Computed values

formula	space group	case	functional	remark	result
InLuSe2	R3m	-	r2SCAN meta-GGA	-	atomic volume 27.6 Å³ per atom
Y3ZnNiCuAl3	P-6	-	MS2	-	theoretical band gap 0.00 eV
Mg4S5Sn	Immm	-	MS1	-	orientationally averaged effective hole mass (harmonic average) 0.223 m_0
B4Zr3	Immm	-	PET-OMAD-S (machine-learned potential)	-	atomic volume 11.8 Å³ per atom
Ba2LaO6Ta	C2/m	-1% (001) biaxial strain	r2SCAN meta-GGA	-	lowest zone-center optical phonon frequency (negative if imaginary) 73.67 1/cm; one-third of the trace of the high-frequency dielectric tensor 4.323; long-wavelength refractive index n∞ averaged over polarisation directions 2.079
K3Rb5S4	Pm	-	r²SCANh	-	theoretical band gap 3.22 eV
Cs3O2S2Ta	Imm2	at 1 GPa	r2SCAN meta-GGA	-	theoretical direct gap Eg,dir 3.762 eV
CoIrNbRu	Pmmm	+1.6% (001) biaxial strain	HSE06 hybrid DFT	-	lowest zone-center optical phonon frequency (negative if imaginary) 141.9 1/cm
CdCu2SeSiTe3	Cm	-	DFT (PBEsol)	without LO-TO splitting	maximum zone-center phonon frequency (no LO-TO splitting) 364 1/cm
Mn2CoAl3	P4/mmm	-	DFT (PBEsol)	-	N(E) within ~0.2 eV of EF 0.466 states/eV per atom; spin polarization near EF -27.92 %; Voigt–Reuss–Hill shear modulus 96.38 GPa; Hill Young's modulus EH 238.6 GPa; elastic stiffness constant C11 312.0 GPa; elastic stiffness constant C12 71.08 GPa
NbMoCuAl5	Pmm2	-	r2SCAN meta-GGA	-	electron-phonon mass enhancement parameter λ 0.175; 300 K electron mean free path 9.030 nm
Cu2GeLaSn	I4mm	-	DFT-LDA	-	N(E) within ~0.2 eV of EF 0.286 states/eV per atom